When a Mg atom occupying an In lattice site in indium(III) selenide (Cc, #9) (Wyckoff position 4a (0, 0.08, 0)) is calculated with hybrid DFT (HSE06), the acceptor ionization energy (0/−1) is 0.23 eV and the (0/−1) thermodynamic transition level below the conduction band edge is 1.25 eV.

When a Hg3CdTe4(010) slab (Pmn21, #31) (HgCdTe2 termination above Hg2Te2) is calculated with r²SCAN+rVV10, the direction-averaged surface stress (tensile positive) is 0.3 N/m.

When a Nb atom occupying a U lattice site in potassium uranate (I4/mmm, #139) is calculated with DD-RSH-CAM, the (+1/0) thermodynamic transition level above the valence band edge is 2.70 eV, the donor ionization energy (+1/0) is 3.51 eV, the acceptor ionization energy (0/−1) is 3.27 eV and the (0/−1) thermodynamic transition level below the conduction band edge is 2.95 eV.

When the (001) surface of AgSb2F12 (P-1) (ending in F over F and SbF) is calculated with r²SCAN+rVV10 (remark: The electron affinity lies outside the usual range, so it may be wrong), the Ag magnetic moment (topmost sites, within atomic spheres) is 0.62 Bohr magnetons.

When Nd on Zn's site in ZnV2O6 (Pbcn) (in the growth that favours it most) is calculated with r²SCAN with HSE06 band edges, the formation energy with the Fermi level at midgap is 0.87 eV.

When a CaCu5Al7(011) slab (Imm2, #44) (Al termination above Al and 2 Al) is calculated with DFT (r2SCAN), the E_vac − EF is 4.39 eV.

When an A15 vanadium-gallium(111) slab (half a layer of V termination above Ga) is calculated with DFT (r2SCAN), the direction-averaged surface stress (tensile positive) is 1.3 N/m.

When a Ba2LaTaO6(001) slab (P21/c, #14) (O termination above 2 Ba, from the bulk band edges) is calculated with hybrid DFT (HSE06), the valence band maximum below the vacuum level is 4.69 eV.

When a CrFeCoGe(101) slab (Imm2, #44) (half a layer of Fe termination above Cr and, on the other side, half a layer of Fe termination above Ge) is calculated with DFT (r2SCAN), the mean surface excess energy per unit area is 2.00 J/m^2 and the tensile surface stress averaged over both faces and all in-plane directions is 1.5 N/m.

We ran r²SCAN with HSE06 band edges on an O vacancy in calcite-type zinc carbonate and found that its (+2/+1) thermodynamic transition level above the valence band edge is 2.26 eV, its (+2/+1) thermodynamic transition level below the conduction band edge is 3.57 eV, its (+1/0) thermodynamic transition level above the valence band edge is 2.46 eV, its donor ionization energy (+1/0) is 3.37 eV, its acceptor ionization energy (0/−1) is 4.85 eV and its (0/−1) thermodynamic transition level below the conduction band edge is 0.97 eV.

We ran DFT (r2SCAN) on the (10-10) surface of Mg2PtSi (P63/mmc) (ending in half a plane of Si over Mg2Pt) and found that its Si surface-atom displacement along the outward normal, referenced to the slab center is -0.22 Å.

When Nd on Zr's site in 1T-ZrS2 (P-3m1) (in the growth that favours it most) is calculated with r²SCAN+rVV10 with HSE06 band edges, the formation energy E_f of the defect with charge +3 for a Fermi level at the top of the valence band is 1.45 eV, the formation energy E_f of the defect with charge +2 for a Fermi level at the top of the valence band is 2.07 eV, the formation energy E_f of the defect with charge +1 for a Fermi level at the top of the valence band is 2.39 eV and the formation energy E_f of the defect with charge -1 for a Fermi level at the top of the valence band is 2.47 eV.

We ran DFT (r2SCAN) on a Ni4Pt(121) slab (I4/m, #87) (Ni4Pt termination above Ni4Pt) and found that its surface energy per unit area is 1.94 J/m^2.

When La vacancy in SrLaAgSe2S (Cmcm) is calculated with r²SCAN+rVV10 with HSE06 band edges (remark: further charges may be stable), the (+1/0) thermodynamic transition level above the valence band edge is 0.76 eV, the donor ionization energy (+1/0) is 1.55 eV, the (−2/−3) thermodynamic transition level above the valence band edge is 1.09 eV and the (−2/−3) thermodynamic transition level below the conduction band edge is 1.22 eV.

We ran r²SCAN with HSE06 band edges on a Ca vacancy in CaMgSe2 (R-3m, #166) (growth conditions most conducive to defect formation) and found that its formation energy E_f of the defect with charge +2 for a Fermi level at the top of the valence band is 0.95 eV, its formation energy E_f of the defect with charge 0 for a Fermi level at the top of the valence band is 2.15 eV, its formation energy E_f of the defect with charge -1 for a Fermi level at the top of the valence band is 2.32 eV and its formation energy E_f of the defect with charge -2 for a Fermi level at the top of the valence band is 2.88 eV.

When a CsCeF5(001) slab (P21/c, #14) (CsF termination above Cs) is calculated with DFT (r2SCAN), the filled surface-state position with respect to the VB maximum is 0.11 eV and the direction-averaged surface stress (tensile positive) is 0.3 N/m.

We ran hybrid DFT (HSE06) on the Hf-Hf pair (Hf_Al–Hf_Al) in wurtzite aluminum nitride and found that its magnetic moment (q = +2) is 0 Bohr magnetons, its magnetic moment (q = +1) is 1 Bohr magnetons, its magnetic moment (q = -1) is 1 Bohr magnetons and its magnetic moment (q = -2) is 0 Bohr magnetons.

We ran DFT (r2SCAN) on a Fe3Ir(001) slab (P4/mmm, #123) (FeIr termination above 2 Fe and, on the other side, 2 Fe termination above FeIr) and found that its mean surface excess energy per unit area is 2.88 J/m^2 and its tensile surface stress averaged over both faces and all in-plane directions is 2.5 N/m.

When a (001)-oriented surface of karrooite (magnesium dititanate) (MgO termination above O, from the bulk band edges) is calculated with hybrid DFT (HSE06), the electron affinity is 1.82 eV.

We ran r²SCAN with HSE06 band edges on O on Br's site in Ba2(BO3)Br (P-3m1) (in the growth that favours it most) and found that its formation energy E_f of the defect with charge 0 for a Fermi level at the top of the valence band is 1.47 eV and its formation energy E_f of the defect with charge -1 for a Fermi level at the top of the valence band is 2.85 eV.

We ran r²SCAN with HSE06 band edges on an O vacancy in CaTiTeO6 (P312, #149) (growth conditions most conducive to defect formation) (remark: further charges may be stable) and found that its formation energy with the Fermi level at midgap is 1.67 eV.

When a F atom occupying a S lattice site in perovskite strontium hafnium sulfide (Pnma, #62) (growth environment most conducive to this defect, lattice site 4c (0.48, 0.25, 0.59)) is calculated with r²SCAN with HSE06 band edges, the formation energy E_f of the defect with charge +1 for a Fermi level at the top of the valence band is -1.34 eV and the formation energy E_f of the defect with charge 0 for a Fermi level at the top of the valence band is 0.97 eV.

When a neutral Ba vacancy in Ba2Zn2Bi2O (P63/mmc) (site 2a at 0 0 0, Ba-rich) is calculated with r²SCAN+rVV10, the defect formation energy is 3.81 eV.

When a potassium chlorate(100) slab (Pnma, #62) (O termination above Cl, from the bulk band edges) is calculated with DFT (r2SCAN), the electron affinity is 0.72 eV.

When a H interstitial in Ag2CdGeTe2Se2 (C2, #5) (growth conditions most conducive to defect formation) is calculated with r²SCAN+rVV10 with HSE06 band edges, the formation energy with the Fermi level at midgap is 1.32 eV.

We ran r²SCAN+U on Ba4Mn3O10 (Cmce) and found that its volume is 14.1 Å³/atom.

When O vacancy in BiBO3 (P21/c) (site 4e at 0.26 0.02 0.36) is calculated with DD-RSH-CAM (remark: further charges may be stable), the (+2/0) thermodynamic transition level above the valence band edge is 3.50 eV, the (+2/0) thermodynamic transition level below the conduction band edge is 1.88 eV, the (0/−2) thermodynamic transition level above the valence band edge is 4.14 eV and the (0/−2) thermodynamic transition level below the conduction band edge is 1.25 eV.

When an As atom occupying a Te lattice site in Cs2Te2 (Pbam, #55) is calculated with r²SCAN+rVV10 with HSE06 band edges, the number of unpaired electrons per defect of charge 0 is 1 and the number of unpaired electrons per defect of charge -1 is 0.00.

We ran r²SCAN with HSE06 band edges on an O vacancy in RbNa2BO3 (Pmmn, #59) (4f position, fractional coordinates 0.54, 0.25, 0.66) (remark: further charges may be stable) and found that its number of unpaired electrons per defect of charge +2 is 0.00, its number of unpaired electrons per defect of charge +1 is 1 and its number of unpaired electrons per defect of charge 0 is 0.00.

When the N-H pair (N_O–H_i) in periclase (magnesium oxide) is calculated with hybrid DFT (HSE06) (remark: shallow levels aren't counted), the lower limit of the stable charge-state range is -2 e.

When a Heusler Ni2HfGa(100) slab (HfGa termination above 2 Ni) is calculated with DFT (r2SCAN), the E_vac − EF is 3.85 eV.

When an Al atom occupying a Mg lattice site in Mg2ZnO3 (Cmc21, #36) (growth conditions most conducive to defect formation) is calculated with r²SCAN with HSE06 band edges, the formation energy with the Fermi level at midgap is -0.97 eV.